First-principles data

With r2SCAN+rVV10, we obtain for C<sub>5</sub>H<sub>2</sub>N<sub>4</sub> (#29) an energy separation between the two highest valence bands of 0.00 eV. Calculations on C6H8BaN6O8 (P-1) with r2SCAN+rVV10 shifted to the HSE06 gap yield a n<sub>∞</sub> of 1.71, a clamped-ion dielectric permittivity ε(∞) of 2.93, a real refractive index (589 nm) of 1.74, a Δn (long-wavelength limit) of 0.368, a double refraction for 589 nm light of 0.396 and a ν<sub>d</sub> of 41. With r2SCAN+U shifted to the HSE06 gap, we obtain for K<sub>2</sub>TlUBr<sub>8</sub> (#10) a n<sub>∞</sub> of 2.03, a clamped-ion dielectric permittivity ε(∞) of 4.10, a real refractive index (589 nm) of 1.95, a Δn (long-wavelength limit) of 0.570, a double refraction for 589 nm light of 0.290 and a direct absorption edge (α = 1 μm⁻¹) of 1.07 eV. Calculations on C<sub>13</sub>H<sub>10</sub>Ag<sub>3</sub>As<sub>2</sub>NO<sub>5</sub> (#2) with r2SCAN+rVV10 yield an electron effective mass of 1.90 m₀.